At the DFT (r2SCAN) level, Ni<sub>2</sub>AuCd (space group P4/mmm) shows an a-axis length of 4.064 angstrom, a lattice constant c of 3.442 angstrom, a density of 12.46 g/cm³, a mean nearest-neighbour (NN) spacing of 2.663 angstrom, a minimum distance from Ni to its nearest neighbors of 2.663 angstrom and a longest center-to-vertex distance in the Ni coordination polyhedron of 2.874 angstrom.
According to SCAN, Pb<sub>2</sub>SnSTe<sub>2</sub> (space group P-3m1) has an orientationally averaged effective hole mass (harmonic average) of 0.095 m_0.
At the DFT (r2SCAN) level, Be<sub>6</sub>S<sub>5</sub>O (space group P31m) (+0.8% biaxial strain in the (0001) plane) shows a static ε<sub>r</sub> of 7.9.
According to DFT (r2SCAN), SbGa<sub>3</sub>Se<sub>4</sub>TeS (space group Cm) (remark: doubtful: the cell and its end members may not have kept one structure) has a ΔH<sub>mix</sub> relative to SbGa<sub>3</sub>Se<sub>4</sub>Te<sub>2</sub> (Cm) and SbGa<sub>3</sub>Se<sub>4</sub>S<sub>2</sub> (Cm) of 22.14 meV per atom.
According to r2SCAN+SOC, SrAuSb (space group P-6m2) (-0.8% uniaxial strain along [11-20]) has an electronic DOS in a window of about ±0.2 eV centered on the Fermi energy of 0.134 states/eV per atom.
According to DFT (PBEsol), RbKZnSn (space group P2<sub>1</sub>/m) has a softest optical mode frequency at q = 0 (negative if unstable) of 44.49 cm-1.
According to hybrid DFT (HSE06), ScCuO<sub>2</sub> (space group C2/m) has a median of the optical transition energies of 8.298 eV.
According to DFT (r2SCAN), HgSc₄As₄S (space group R3m) has a calculated VBM–CBM gap of 1.67 eV.
According to DFT (PBEsol), NbZrTa<sub>2</sub>Si<sub>2</sub> (space group I4mm) has an electronic DOS in a window of about ±0.2 eV centered on the Fermi energy of 0.384 states/eV per atom, an arithmetic mean of the Voigt and Reuss shear moduli of 77.75 GPa, an aggregate Young's modulus Y (VRH) of 204.1 GPa, an elastic stiffness constant C<sub>11</sub> of 235.4 GPa, an elastic stiffness constant C<sub>12</sub> of 192.0 GPa and an elastic stiffness constant C<sub>13</sub> of 102.4 GPa.
According to DFT (r2SCAN), Na<sub>2</sub>SnCl<sub>4</sub>F<sub>2</sub> (space group C2/m) has an E<sub>form</sub> of -1.99 eV atom⁻¹.
According to vdW-DF2, CaLaPt<sub>4</sub> (space group C2/m) has an electronic DOS in a window of about ±0.4 eV centered on the Fermi energy of 0.595 states/eV per atom.
At the LC-ωPBE+SOC level, RbMg4Sb3 (space group P4/mmm) (at 4 GPa) shows a softest optical mode frequency at q = 0 (negative if unstable) of 67.26 cm-1.